RPBE predicts that carborundum (space group P63/mmc) has a density of states within about 0.2 eV of the Fermi energy of 0.122 states/eV per atom.

AM05 predicts that HfSTe (space group P3m1) (+2% strain along the [11-20] axis, no transverse cell relaxation) has a density of states within about 0.2 eV of the Fermi energy of 0.187 states/eV per atom and a Fermi-surface average of v_F of 3.682 10⁵ m/s.

DFT (r2SCAN) gives Ni5AuSn2 (space group Amm2) a density of states within about 0.2 eV of the Fermi energy of 0.576 states/eV per atom.

optB88-vdW predicts that MoCrN2 (space group P-3m1) ((11-20) in-plane biaxial strain of -1.5%) (remark: doubtful) has a density of states within about 0.2 eV of the Fermi energy of 0.663 states/eV per atom and a Fermi-surface average of v_F of 4.399 10⁵ m/s.

DFT (PBEsol) predicts that gallium(III) antimonide (space group I-4m2) has a density of states within about 0.2 eV of the Fermi energy of 0.406 states/eV per atom and a Fermi-surface average of v_F of 11.83 10⁵ m/s.

DFT (LDA) gives Nb2W (space group P-3m1) ((0001) in-plane biaxial strain of +0.5%) a density of states within about 0.2 eV of the Fermi energy of 0.933 states/eV per atom.

DFT (LDA) predicts that PtPdGeSi (space group Pm) (-3% uniaxial strain along [100]) has a density of states within about 0.2 eV of the Fermi energy of 0.251 states/eV per atom.

AM05 predicts that FeSi (space group Pm-3m) (remark: doubtful) has a density of states within about 0.2 eV of the Fermi energy of 0.225 states/eV per atom.

DFT (PBEsol) predicts that Al2Cu3Ni3 (space group P-4m2) (-1.5% equibiaxial strain in (110), other strain components zero) has a density of states within about 0.2 eV of the Fermi energy of 0.328 states/eV per atom and a mean biaxial stress (tension positive) of -6.760 GPa.

r2SCAN+D3(BJ) gives NbYSe2Te2 (space group P-6m2) (at 6 GPa) a density of states within about 0.2 eV of the Fermi energy of 0.863 states/eV per atom.

PBE+D3(BJ) gives Ag7In3 (space group P3m1) a density of states within about 0.2 eV of the Fermi energy of 0.347 states/eV per atom.

DFT (LDA) predicts that MnCoPd3Ni3 (space group P-4m2) has a density of states within about 0.2 eV of the Fermi energy of 1.179 states/eV per atom, a spin polarization near E_F of -66.43 % and a largest local spin magnetic moment μ_spin of 3.543 μ_B.

DFT (r2SCAN) predicts that NiTi3Si4 (space group Pmm2) (at 8 GPa) has a density of states within about 0.2 eV of the Fermi energy of 0.512 states/eV per atom.

DFT (PBE) gives TaTiVC3 (space group I4mm) a density of states within about 0.2 eV of the Fermi energy of 0.436 states/eV per atom.

DFT (LDA) gives ZnCdPBr (space group R3m) a density of states within about 0.2 eV of the Fermi energy of 0.132 states/eV per atom and a Fermi-surface average of v_F of 5.923 10⁵ m/s.

DFT (PBE) gives Ti2Na2Sb2O (space group I4/mmm) ((001) in-plane biaxial strain of +1.2%) a density of states within about 0.2 eV of the Fermi energy of 0.536 states/eV per atom, a spin polarization near E_F of -15.50 %, a largest local spin magnetic moment μ_spin of 0.163 μ_B, a strain energy E_s of 2.514 meV atom⁻¹ and a mean biaxial stress (tension positive) of 1.653 GPa.